Simulation summary

PET-OMAD-S (machine-learned potential) run on Cd₅S₄Se (R3m), +1% biaxial strain parallel to (0001), zero out-of-plane strain finished: strain energy per atom = 2.061 meV atom⁻¹, average in-plane normal stress (+ tensile, − compressive) = 1.275 GPa
DFT-PBEsol run on Sc₂InGaO₆ (R3), under uniaxial strain of +1.5% in the [11-20] direction finished: strain energy per atom = 1.566 meV atom⁻¹, tension-positive uniaxial stress = 3.096 GPa
DFT-PBEsol run on Ga₂AlPAs₂ (Imm2), -1% (010) biaxial strain finished: strain energy per atom = 2.321 meV atom⁻¹, average in-plane normal stress (+ tensile, − compressive) = -1.626 GPa
DFT (r2SCAN) run on η-AuSn₄ (Ccce), under uniaxial strain of +1% in the [010] direction (remark: doubtful) finished: strain energy per atom = 0.452 meV atom⁻¹
DFT (r2SCAN) run on HfVMo2N4 (P3m1), -1% biaxial strain in the (0001) plane finished: strain energy per atom = 3.828 meV atom⁻¹, average in-plane normal stress (+ tensile, − compressive) = -6.042 GPa
MACE-MPA-0 (machine-learned potential) run on Sr₂RuAlO₆ (Fm-3m), +2% biaxial strain parallel to (001), zero out-of-plane strain (remark: not the ground state) finished: strain energy per atom = 9.896 meV atom⁻¹, average in-plane normal stress (+ tensile, − compressive) = 6.376 GPa
PET-OMat-S (machine-learned potential) run on Al8N2P4SbAs (Fmm2), +1.5% uniaxial strain along [001] finished: strain energy per atom = 0.973 meV atom⁻¹, tension-positive uniaxial stress = 1.069 GPa
PET-OMAD-S (machine-learned potential) run on Y5P4Sb (R-3m), -1.5% biaxial strain in the (10-10) plane finished: strain energy per atom = 5.150 meV atom⁻¹, average in-plane normal stress (+ tensile, − compressive) = -2.409 GPa
DFT (r2SCAN) run on Rb₂KAs (P6₃/mmc), +0.5% (0001) biaxial strain finished: strain energy per atom = 0.185 meV atom⁻¹, average in-plane normal stress (+ tensile, − compressive) = 0.161 GPa
DFT (r2SCAN) run on Mg₄La₄N₄SO₃ (Cm), +4.5% biaxial strain parallel to (001), zero out-of-plane strain (remark: doubtful: two programs disagree under PBEsol) finished: strain energy per atom = 37.93 meV atom⁻¹
DFT (r2SCAN) run on Ca₃Ag₂Ga (P4/mmm), -2% (100) biaxial strain (remark: doubtful) finished: strain energy per atom = 5.576 meV atom⁻¹
SCAN+rVV10 run on Sc₂PdSb₃ (P-4m2), +1.5% (001) biaxial strain (remark: doubtful) finished: strain energy per atom = 4.542 meV atom⁻¹
PET-OMAD-S (machine-learned potential) run on V3Mo4 (I4/mmm), +1.5% biaxial strain in the (110) plane, other dimensions held finished: strain energy per atom = 9.337 meV atom⁻¹, average in-plane normal stress (+ tensile, − compressive) = 6.764 GPa
PET-OMAD-S (machine-learned potential) run on Ti₃TaAl₂C₂ (P3m1), +0.75% (10-10) biaxial strain finished: strain energy per atom = 1.606 meV atom⁻¹, average in-plane normal stress (+ tensile, − compressive) = 2.403 GPa
DFT-PBEsol run on Mg₃MoN₄ (Pmn2₁), +1.5% (010) biaxial strain finished: strain energy per atom = 3.118 meV atom⁻¹, average in-plane normal stress (+ tensile, − compressive) = 2.719 GPa
vdW-DF2 run on In₅C₃N (P6₃mc), +1.5% biaxial strain parallel to (10-10), zero out-of-plane strain finished: strain energy per atom = 3.298 meV atom⁻¹, average in-plane normal stress (+ tensile, − compressive) = 1.973 GPa